Calculated properties

compound; space group; functional; remark; heat of formation [eV per atom]
La₄FeNiO₈; C2/m; r2SCAN meta-GGA; doubtful: it includes the strain energy of another functional's geometry; -3.0
Ir₂RhPt₁₂; I4/m; vdW-DF; doubtful: it includes the strain energy of another functional's geometry; 0.1
La₄AsTe₃; R-3m; HSE06 hybrid DFT; doubtful: it includes the strain energy of another functional's geometry; -1.8
Ba3SiS4O; R3m; HSE06 hybrid DFT; -; -2.1
VW₇Mo₄Pd₄; I4mm; PET-MAD-S 1.6 (machine-learned potential); -; 0.0
BaAlSnH; P3m1; HSE06 hybrid DFT; -; -0.6
Cu₅PdAu₆In₄; Fmmm; PET-OMAD-S (machine-learned potential); -; -0.1
LaCuAuGe2; I-4m2; r2SCAN+rVV10+SOC; -; -0.6
Y₆SbP₂S₃; C2/m; MACE-MPA-0 (machine-learned potential); -; -1.8
La₄Bi₂AsN₂; C2/m; PET-OMat-S (machine-learned potential); -; -1.2
Ti₂In₂N; R-3m; r2SCAN meta-GGA; -; -0.9
Hf₃Zr₂S₈Te₂; Cm; rVV10; -; -1.5
SrHOBr; P63mc; HSE06 hybrid DFT; -; -2.1
TaNb₂Mo₉; Immm; DFT-LDA; doubtful: it includes the strain energy of another functional's geometry; -0.1
Sr2ZrO4; Pbam; HSE06 hybrid DFT; -; -3.2
HfSn₄SSe₉; Cm; rVV10; -; -0.5